According to rev-vdW-DF2, Ru(CH₂CHCHCH₂)(CO)₃ adsorbed on CH₂CHCHCH₂-precovered Ru(0001) with 1.9 CH₂CHCHCH₂ per nm² (slab area 1.59 × 10⁻¹⁴ cm² per cell) (remark: a ligand is bound by another atom than usual) has a shortest bond between an Ru atom of the adsorbate and an Ru atom of the surface of 2.55 angstrom, a d_min(C–Ru), adsorbate C to surface Ru of 1.93 angstrom, a d_min(H–Ru), adsorbate H to surface Ru of 1.99 angstrom, a longest ruthenium-carbon bond length in the adsorbate of 2.38 angstrom, a maximum C–C bond distance in the adsorbate of 1.46 angstrom and a C-H bond length of the adsorbed species of 1.14 angstrom.